DFT results

Formula & Space group & System & Method & Remark & Result \\
\hline
ordered Sn0.25Ge0.5Si0.25Se2 & P2 & gallium on the germanium site (site 2 of 2), 1/8 substitution & DD-r2SCANH & doubtful: the k-mesh, or the interpolation on it, may be too coarse & computed largest gap near EF 2.257 eV \\
Li4CuNBr2 & Immm & (100) surface, film 9.1 angstroms in thickness & DFT (PBEsol) & - & surface energy per unit area 0.84 J/m² \\